Simulation summary

Q: What does DFT-PBEsol give for Zr2HfN (Immm)?
A: The lowest optical phonon at the zone centre (negative if imaginary) is 129.8 cm⁻¹, the electron-phonon coupling constant λ is 0.364 and the electrons' mean free path at 300 K is 5.446 nm.